Calculated properties

We ran LAK on r2SCAN geometries on an O atom (bonded to 2 Ga and 1 Zn at 1.82 to 2.00 Å) in amorphous InGaZnO4 of low density (4.75 g/cm³) (defect-free, quenched sample 8) (remark: such values missed their lab check; a learned potential made the glass) and found that its electric quadrupole coupling constant C_Q of the O-17 nucleus is 4.66 MHz.